According to harmonic transition-state theory on rev-vdW-DF2, O$_{3}$* decomposition to O$_{2}$* and O* on the (111) face of iridium carrying 1.9 acetylacetonate groups per square nanometer (1.61 nm² cell, acac: acetylacetonate) (remark: this method missed its lab check on clean surfaces' barriers; an adsorbed state may be short-lived; no saddle was found on the path) has a log10 of the backward rate constant in s⁻¹ (300 °C, per site at unit coverages) of -6.0.
According to harmonic transition-state theory on RPBE//rev-vdW-DF2, *CH$_{3}$CH$_{2}$OH → *CH$_{3}$CHOH + *H on PF$_{3}$*-precovered Rh(111), 3.0 PF$_{3}$* nm⁻² (1.01 nm² cell) has a log10 of the backward rate constant in s⁻¹ (300 °C, per site at unit coverages) of 7.5.